FeCo3Sn4 in Im-3m by SevenNet-0 (machine-learned potential) => arithmetic mean of the Voigt and Reuss shear moduli 15.00 GPa, Hill Young's modulus E_H 43.48 GPa, highest Γ-point phonon frequency of the simulation cell 187.9 cm^-1, Voigt-Reuss-Hill Poisson ratio ν_VRH 0.449, speed of sound (longitudinal, polycrystalline) 4.136 km/s, transverse sound velocity v_t of the polycrystalline aggregate 1.255 km/s
Zn3Al2Si3N8 in Pm, C substituting for N (site 6 of 8), 1-in-16 replacement by PBEsol => substitution energy 1.45 eV
CdZnO2 in I-42d, neutral O self-interstitial, 32-atom supercell, referenced to the pure elements by PBEsol => defect formation enthalpy ΔH_f 1.51 eV
In3GaAl4Sb8 in Pm by r²SCAN => E_f -0.23 eV/atom
Pd2Ag2Al in I4/mmm, (110) surface, 6.1 Å film by HSEsol => work function 4.45 eV
Ag2ZnCl4 in I-4, neutral Ag vacancy (site 1 of 2), 35-atom supercell, referenced to the pure elements by LAK (remark: doubtful: it includes the strain energy of another functional's geometry) => defect formation enthalpy ΔH_f 1.89 eV
Ta2MoN3 in Pmc21 by WC (remark: doubtful: it includes the strain energy of another functional's geometry) => E_f -1.18 eV/atom
NiSb2 in Pa-3, neutral Sb vacancy, 24-atom supercell by r²SCAN => mean outward relaxation of the nearest neighbours around the defect 0.072 Å, maximum host-atom displacement 0.115 Å